Computed values

Mo (bcc) sigma-5 (210)[001] symmetric tilt boundary containing Cl, preferred segregation site, areal solute density 1/0.89 nm⁻²; DFT-r2SCAN; shortest Cl-Mo distance from the solute: 2.43 Å; Bader charge of the Cl solute: -0.88 e; Voronoi volume of the Cl solute: 15.7 Å³